When F substituting for O (3-fold site) in SrCuO2 (Cmcm) (1 in 16) is calculated with r2SCAN, the lattice constant a is 3.581 Å, the lattice constant b is 16.15 Å, the lattice constant c is 3.978 Å, the mean distance from the doped site to its 3 nearest neighbours is 2.057 Å and the change in volume per atom is 0.908 %. We ran HSE06 on a ScZrN2(110) slab (P4/mmm) (6.8 Å thick) and found that its work function is 1.95 eV. We ran PBEsol on a neutral N interstitial in BN (F-43m) (54-atom cell) and found that its net spin moment of the cell is 1.001 μB and its largest spin moment on one atom is 0.272 μB. When a P_{S} center (site 2 of 3) in Cd3HgS3Te (Pmm2) (1/12 substitution) is calculated with PBEsol (remark: doubtful: the k-mesh, or the interpolation on it, may be too coarse), the net spin moment of the cell is 0.332 μB and the largest spin moment on one atom is 0.054 μB.